Simulation summary

| Formula | Symmetry | System | Functional | Remark | Lowest optical phonon frequency at Γ (imaginary shown as negative) [cm-1] |
|---|---|---|---|---|---|
| NiCuAl intermetallic | I-4m2 | - | EAM (force field) | doubtful | 191.6 |
| La5In3 intermetallic | P6_3/mcm | - | DFT (PBE) | - | -78.65 |
| TiW | P21/m | - | PET-MAD-S 1.6 (machine-learned potential) | - | 128.6 |
| ZrNb3Si2Ge2 | Pmm2 | - | PET-OMat-S (machine-learned potential) | doubtful: it relaxed to a cell whose proportions differ from the given one's by over 8% | 57.04 |
| MoP (molybdenum phosphide) | P-6m2 | at a pressure of 10 GPa | DFT (LDA) | - | 442.9 |
| cubic perovskite potassium niobate | - | - | PET-MAD-S 1.6+D3(BJ) (machine-learned potential) | - | -198.2 |
| Ta3Co3Ge2Si | P-6 | - | SevenNet-0 (machine-learned potential) | - | 66.73 |
| Cu3Co intermetallic | Pmm2 | - | DFT (PBEsol) | - | 107.2 |
| silver copper chloride (AgCuCl2) | R-3m | - | GFN1-xTB (tight binding) | - | 65.76 |
| Ga2AlSbAs2 | P3m1 | - | DFT (PBEsol) | - | 46.26 |
| Cd7Se2Te5 | R3m | - | Stillinger-Weber (force field) | - | 23.58 |
| MgCdTe2 | P4/mmm | -1% uniaxial strain along [001] | DFT (PBEsol) | - | 26.57 |
| antifluorite potassium oxide | - | +0.8% [111] uniaxial strain | DFT (LDA) | - | 163.2 |
| Li2GeO3 (lithium metagermanate) | Cmc2_1 | (010) plane strained biaxially by -0.5% | rigid-ion Morse (force field) | - | 130.7 |
| GeSb2S2Te2 | Cm | - | DFT (LDA) | - | -105.8 |
| Ag2Ge2O3 | R-3m | at a pressure of 1.5 GPa | PET-OMAD-S (machine-learned potential) | - | -147.2 |